Calculated properties

compound	system	functional	remark	per-cell infrared absorption intensity for light polarized normal to the surface [km/mol]
hydroxylated (101) face of α-cristobalite SiO2 with 4.9 OH nm⁻² present as single silanols	band of the twist of CH2 bonded to C and N (2 modes per cell) at the reacting site after the step O-H* + SiMe3(NEt2) → O-SiMe2(NEt2)* + CH4, 1.6 nm² cell	r2SCAN+rVV10	not checked against measurements; the product may have lower forms	5.4